Q: What does r²SCAN give for interstitial F at the coincidence interface of RuAl(110) with Ti(0001) (one solute atom per 1.26 nm², matched at 10:18 surface cells, rotated by 5.3°, Ti strained by -2.2% and -4.2%) (remark: not checked against measurements; an idealized interface, with no sites tried inside the Ti; a lower, rearranged form isn't counted; the conductor would break within itself first)?
A: The free-surface segregation energy from an interstitial site in bulk RuAl (negative if bound) (solute on the Ti fracture surface) is -6.44 eV.